- Co1 Fe2 Mo1 (space group No. 123): MACE-MPA-0 (machine-learned potential) elastic stiffness c44 130.6 GPa, Poisson's ratio from the Hill-averaged bulk and shear moduli 0.301, speed of sound (longitudinal, polycrystalline) 5.218 km/s, polycrystalline transverse sound velocity 2.784 km/s, θD from elastic constants 408.0 K
- carbon disulfide (space group No. 167): MACE-MPA-0+D3(BJ) (machine-learned potential) (remark: doubtful: it relaxed to a cell whose proportions differ from the given one's by over 8%) formation energy per atom 0.20 eV atom⁻¹